orthorhombic TiSi2 (titanium silicide) (Fddd), chromium atoms randomly occupying titanium lattice sites, 36% Ti-site defects, equivalent to 11.9 in every 100 lattice sites, spins initialized ferromagnetically
functional: LDA on PBEsol geometries
density of states at the Fermi level: 0.45 states/(eV atom)

amorphous In-Ga oxide (In:Ga = 2:1), In atom (with a share of the trapped electrons; neighbours O at 2.05, 2.09, 2.15 and 2.23 Å; nearest metal In at 2.91 Å; 2.16 Å from the defect) at an O vacancy with one H 2.6 Å away (charge -1; as H on metal; the missing O was bonded to 3 In and 1 Ga; the metals nearest to the vacant site are In at 1.7 Å, Ga at 2.2 Å, In at 2.2 Å, Ga at 2.5 Å and Ga at 3.5 Å)
functional: LAK on r2SCAN geometries
remark: such values missed their lab check, which had only other elements; a learned potential made the glass; metals trap two of the electrons, and in HSE06 such forms are almost never as stable as charge +1; the sign means little, as η is near 1
indium-115 quadrupolar coupling C_Q: 137 MHz
EFG asymmetry parameter η: 0.90

triclinic Ge4Se3S (P-1), barium dopant on a germanium site, ordered alloy, host site 2i (neighbors: 1 × S, 2 × Se, ⟨d⟩ = 2.53 Å)
functional: r2SCAN+rVV10 with HSE06 band edges
only thermodynamically stable charge state: 0.00 e

the second transition state in the aqueous cleavage of the Ti-O bond of Ti(OH)3-OTi(OH)3 (a cluster model of TiO2) by HF2⁻, 3 further explicit waters, etchant at 1 mol/L, a path on which the metal first binds the new group; at this point: Ti-F forms
functional: B3LYP-D4/C-PCM
imaginary frequency magnitude: 162 1/cm
d(Ti–F) of the forming bond: 2.393 angstrom
angle of the bond being formed to the leaving-group bond: 90 deg

4H-SiC, carbon-fluorine pair (C_Si–F_C), 4H polytype, charge 0, spin 1/2, on the hexagonal site of Si and the quasi-cubic site of C, about Cs symmetry, nucleus: Si with 4 C at 1.89 to 1.93 Å, 3.02 Å from the atom with the most spin, mean of 2 alike
functional: DD-PBE0 on HSE06 geometries
remark: the isotropic part lacks core polarization
²⁹Si isotropic hf coupling (Axx + Ayy + Azz)/3: -21.1 MHz
axial component b of the ²⁹Si hyperfine tensor (A∥ = a + 2b): -1.60 MHz

amorphous oxide with a metal composition of In:Ga:Zn = 3:2:1, O atom (neighbours Ga at 1.82 Å (which has 4 O), Zn at 1.97 Å (4 O), In at 2.07 Å (5 O)), melt-quench model no. 2, without defects, 1 eV smearing, energy calibration from the experimental ZnO peak position
functional: r2SCAN with half a core hole
remark: such values missed their lab check; a learned potential made the glass
photon energy at which the O K-edge absorption cross section first reaches 0.25 Mb: 532.42 eV
centre of gravity of the oxygen K-edge X-ray absorption spectrum over 528–548 eV: 538.73 eV
energy of the 1st of 3 peaks in the oxygen K-edge X-ray absorption spectrum: 535.6 eV
E_peak (O K-edge XAS, 2nd of 3 peaks): 537.9 eV
O K-edge XAS peak energy E_peak (3rd of 3): 542.7 eV

hydroxyl-covered (0001) face of alpha-Al2O3 with 15.3 bridged OH groups/nm², band of the O-H stretch of hydrogen-bonded OH bonded to two Al (the higher in wavenumber of 2 such; 3 modes per cell) at the reacting site after the step O-H* + Si(nPr)Cl3 → O-Si(nPr)Cl2* + HCl, 1.4 nm² surface cell
functional: r2SCAN+rVV10
remark: the product may have lower forms
d_avg of the bonds involved in the stretching mode: 0.961 angstrom
longitudinal Cartesian force constant between the bonded atoms: 48.0 eV/Å²
length of the H···Cl or H···O hydrogen bond: 2.14 angstrom

solid Sm(diglyme)(hfac)3, ordered model of a disordered molecular solid, P21/c symmetry, primitive-cell Z = 4
functional: PBE0-D4//rev-vdW-DF2
remark: the same calculation in rev-vdW-DF2 missed its lab check on differences between like compounds
ΔE_sub (static, no vibrations): 128.1 kJ mol⁻¹
approximate solid-to-gas enthalpy change at 298 K (static energy change − 2RT): 123.2 kJ mol⁻¹
D4 term of the sublimation energy excluding zero-point and thermal effects: 139.2 kJ mol⁻¹

cubic CoSi2 (cobalt silicide) (Fm-3m), indium dopant on a silicon site
functional: r²SCAN
remark: not checked against measurements; may not be converged with the cell's size
In impurity formation energy, referenced to bulk In and bulk Si: 2.15 eV

C on N's site in a stack of amorphous HfO2 between TiN(001) electrodes with 5.2 more O per nm², in the electrode's outer plane at interface 1, at a site bonded to 1 Hf + 5 Ti, 8.6×10¹³ per cm²
functional: r²SCAN
remark: one site in one model
minimum bond length at the C atom (C–Ti bond): 2.100 angstrom
QTAIM atomic charge of C: -1.82 e

the aqueous cleavage of the Si-O bond of Si(C(CH3)3)(CH3)2-OSiH3 (a cluster model of a silylated oxide or low-k film) by acid hydrolysis with H3O⁺, 3 further explicit waters, etchant at 1 mol/L, direct path with no adduct
functional: r2SCAN-D4/SMD//B3LYP-D4
remark: this method missed its lab check; probably too high, as the hydronium must stay beside the bond
Gibbs free energy barrier at 25 °C (largest rise from the reactants or any preceding minimum): 117.7 kJ mol⁻¹
log₁₀(k_TST/s⁻¹) per bond (25 °C, [etchant] = 1 M): -7.8

Σ41 (540)[001] symmetric tilt grain boundary in CsCl-type IrAl
functional: r²SCAN
remark: not checked against measurements
bulk cleavage energy on the grain boundary planes: 4.30 J/m²